formula; space group; system; functional; remark; result; experimental value
ordered In₀.₈Al₀.₂N; Imm2, orthorhombic; uniaxial [010] strain of -1.2%; SevenNet-l3i5 (machine-learned potential); -; V/N 14.8 Å^3/atom; -
AgHg2InSe4; I-42m; -; r²SCAN+D3(BJ); -; V/N 28.3 Å^3/atom; -
LuYTl₂Te₃S; Pm, monoclinic; at the lattice parameters of LaYTl₂Te₃S; r2SCAN meta-GGA; -; "softest optical mode frequency at q = 0 (negative if unstable) 24.88 1/cm; average ε_∞ 7.686; direction-averaged n(0) 2.772"; -
BaAu₂SnS₂Se₂; C2, monoclinic; -; r2SCAN meta-GGA; -; theoretical smallest valence-to-conduction band gap at the same k-point 1.318 eV; -
scandium gallium aluminum nitride ScGaAl₂N₄; P3m1, trigonal; -; SCAN; -; V/N 11.6 Å^3/atom; -
Ba₂N₂Br; C2/c, monoclinic; -; r2SCAN meta-GGA; -; density of states within about 0.2 eV of the Fermi energy 0.454 states/eV per atom; -
lanthanum mercury silicide LaHgSi; I4₁md, tetragonal; -; HSE06 hybrid DFT; -; theoretical bandgap energy 0.00 eV; -
MgHg₄SeTe₄; Imm2, orthorhombic; -; LC-ωPBE; -; V/N 31.8 Å^3/atom; -
intermetallic Mo₂RuIr₅Al₄; I4/mmm, tetragonal; uniaxial [100] strain of +0.8%; DFT (PBEsol); -; V/N 13.7 Å^3/atom; -
magnesium gallium hafnium oxide MgGa₂HfO₆; R3, rhombohedral; uniaxial [112̄0] strain of +1.2%; r²SCAN+D3(BJ)-ATM; -; "average ε_∞ 3.945; direction-averaged n(0) 1.986"; -
lead cadmium tin selenide Pb₂CdSnSe₄; R3̄m, rhombohedral; -; DFT (PBEsol); -; heat of formation -0.50 eV per atom; -
CsSnFBr₂; P2₁/m, monoclinic; -; r2SCAN meta-GGA; -; heat of formation -1.89 eV per atom; -
intermetallic SrCaPt₂Mg; Imm2, orthorhombic; at the lattice parameters of SrCaPt₂Ga; DFT (PBEsol); -; density of states within about 0.2 eV of the Fermi energy 0.407 states/eV per atom; -
iron carbide FeC₂; Pnnm, orthorhombic; at the lattice parameters of FeN₂; PBEsol+DMFT; -; "largest long-lived d-shell local moment in the paramagnetic state 0.606 μ_B; largest instantaneous d-shell magnetic moment 1.735 μ_B; quasiparticle mass enhancement 2.012"; -
Rb₂CaCl₂I₂; I4/mmm, tetragonal; -1% (001) biaxial strain; DFT-LDA; -; "strain energy E_s 1.379 meV/atom; direction-averaged in-plane stress σ_ip (positive for tension) -0.647 GPa"; -
HfZr2Ti3Nb3Pd3; Cmm2; -; optB86b-vdW; -; theoretical bandgap energy 0.00 eV; -
Pd4S; P-421c; +1% uniaxial strain along [110]; r²SCAN+D3(BJ); -; "density of states within about 0.2 eV of the Fermi energy 0.490 states/eV per atom; strain energy E_s 0.579 meV/atom; uniaxial tensile stress (negative in compression) 1.291 GPa"; -
mercury magnesium zinc sulfide Hg₂Mg₃ZnS₆; Cm, monoclinic; -; HSE06 hybrid DFT; -; V/N 23.3 Å^3/atom; -
AgInC₄P₂N₂; Cmm2, orthorhombic; -; AM05; -; "average ε_∞ 2.720; direction-averaged n(0) 1.649"; -
In2SSe2; Cm; -; DFT (PBEsol); -; "Voigt–Reuss–Hill shear modulus 12.57 GPa; VRH Young's modulus 32.22 GPa; polycrystalline Poisson's ratio ν (Hill average) 0.281; longitudinal wave velocity of the polycrystalline aggregate 2.854 km s⁻¹; aggregate shear-wave velocity V_S 1.575 km s⁻¹; θ_D^el 173.1 K"; -
indium aluminum gallium sulfide In₂AlGaS₄; Cm, monoclinic; -0.5% (010) biaxial strain; r2SCAN meta-GGA; -; V/N 23.8 Å^3/atom; -
AgC4N3; Ima2; -; rVV10; -; softest optical mode frequency at q = 0 (negative if unstable) 41.20 1/cm; -
NbO2; R3m; -; r²SCAN+D3(BJ); -; "lattice parameter a 2.959 Å; cell length c 14.56 Å; D_calc 5.635 g cm⁻³; nearest-neighbor distance averaged over all atoms 2.069 Å; average distance from Nb to its 6 nearest neighbors 2.069 Å"; NbO2 (I41/a): density 5.9 g/cm³ (X-ray)
Sr3CaH8; I4/mmm; -; DFT (PBEsol); doubtful: the gap is so narrow that the bands may be inverted; reciprocal of the direction-averaged inverse hole effective mass 0.293 m_0; -